Calculated properties

formula  space group  theory  average distance from Mg to its 8 nearest neighbors [Å]
Mg2WMoO8  C2, No. 5  DFT-PBE  2.384